Computed values

We ran r²SCAN on the point defect Hg_Al in AlCoF6 (space group R-3) (1 out of 4) and found that its lattice constant c is 13.45 Å, its mean distance from the doped site to its 6 nearest neighbours is 2.207 Å and its change in volume per atom is 3.871 %.
When AlCuSe2 (space group P42/m) is calculated with HSE12, the theoretical smallest direct gap is 4.462 eV. Experiment gives AlCuSe2 (chalcopyrite, I-42d) a band gap of 2.65 eV (110 K, direct).
When a neutral In interstitial in Co3In2O8 (space group C2/m) (26-atom cell) is calculated with r²SCAN, the largest shift of a host atom is 2.421 Å.
We ran CHGNet 0.3.0 (machine-learned potential) on VTiNb2O8 (space group Cmmm) and found that its lowest optical phonon at the zone centre (negative if imaginary) is -63.21 cm⁻¹.
When HfCa2O4 (space group Pbam) is calculated with HISS, the theoretical band gap is 6.3 eV.
We ran MGGAC on the (110) surface of PdCrO4 (space group I41md) (6.7 Å film) and found that its net moment is 0.1 μB/atom.
When ZnMoTa2 (space group P4/mmm) is calculated with GGA-PBEsol, the density of states within about 0.4 eV of the Fermi level is 0.483 states/eV per atom.
When a (10-11)-oriented Cu3Si2 surface (space group R-3m) (film thickness 6.9 Å) is calculated with HSE (remark: doubtful: it includes the strain energy of another functional's geometry), the surface energy is 1.1 J/m2.
When a two-dimensional (2D) nanosheet of CoSeBr (space group Pmmn) (thickness of 2 layers) is calculated with r²SCAN, the density of states within about 0.2 eV of the Fermi level is 0.224 states/eV per atom and the largest spin moment on one atom is 0.200 μB.
We ran r²SCAN on the point defect Co_Ni in CuNiTi4 (space group P4/mmm) (1 out of 4) and found that its lattice constant a is 2.961 Å, its lattice constant c is 10.12 Å, its mean distance from the doped site to its 8 nearest neighbours is 2.581 Å and its change in volume per atom is -0.296 %.
When the neutral point defect Ga_Sc (next to 2 Au and 5 Ga) in Ga3AuSc4 (space group Pmm2) (32-atom cell, chemical potentials of the pure elements) is calculated with r²SCAN, the defect formation energy is 1.6 eV.
We ran MACE-MPA-0 (machine-learned potential) on NiCu4Pt2Rh (space group I4/mmm) and found that its elastic constant C44 is 101.4 GPa, its highest zone-centre vibration of the computed cell is 236.9 cm⁻¹, its energy of mixing from RhPt2Cu5 and RhPt2Ni5 in the I4/mmm structure is 40.69 meV/atom, its Poisson's ratio (Hill average) is 0.333, its longitudinal speed of sound in a polycrystal is 4.460 km/s and its transverse speed of sound in a polycrystal is 2.232 km/s.
We ran r²SCAN on Br substituting for I in BiSeI (space group Pnma) (1 in 8) and found that its substitution energy is -0.3 eV.
We ran GGA-PBEsol on Pt2LaSi2 (space group Fmmm) and found that its density of states within about 0.4 eV of the Fermi level is 0.621 states/eV per atom.
When the neutral point defect S_Ni in spinel Co2NiS4 (28-atom simulation cell) is calculated with GGA-PBEsol, the density of states within about 0.4 eV of the Fermi level is 0.563 states/eV per atom.
When the neutral point defect Ga_i in SnGa3Ir4Ca2 (space group P-4m2) (30-atom cell, chemical potentials of the pure elements) is calculated with HSE (remark: doubtful: it includes the strain energy of another functional's geometry), the defect formation energy is 0.6 eV.
We ran r²SCAN on Mo substituting for Nb in Zr3NbN4 (space group R-3m) (1 in 4) and found that its density of states within about 0.4 eV of the Fermi level is 0.344 states/eV per atom.
We ran HISS+SOC on a (010)-oriented Bi2CaO4 surface (space group Fdd2) (film thickness 14.9 Å) and found that its electron affinity is 2.9 eV.
When the neutral point defect C_i in ordered Hf0.25Zr0.75P (space group Pm-3m) (32-atom simulation cell) is calculated with HSE, the density of states within about 0.4 eV of the Fermi level is 0.352 states/eV per atom.
When FeRu3Co2Ni2 (space group Fmm2) is calculated with r²SCAN (remark: doubtful), the energy of formation is 0.1 eV/atom.
We ran SCAN0 on MgMnBi2S4Br2 (space group C2/m) (remark: not the ground state) and found that its theoretical widest gap near the Fermi level is 3.193 eV, its theoretical gap between filled and empty levels is 3.193 eV and its largest spin moment on one atom is 4.553 μB.
We ran optB88-vdW on Al6Ga4PdAgLi6 (space group P-62m) (remark: doubtful: it includes the strain energy of another functional's geometry) and found that its energy of formation is -0.3 eV/atom.
We ran SG4 on the neutral point defect Ar_i in Ir4TiLa2P3 (space group P-4m2) (30-atom cell, chemical potentials of the pure elements) (remark: doubtful: it includes the strain energy of another functional's geometry) and found that its defect formation energy is 8.1 eV.
We ran r²SCAN on a (110)-oriented Al3NiPtRu surface (space group P4mm) (film thickness 6.4 Å) and found that its surface energy is 1.7 J/m2.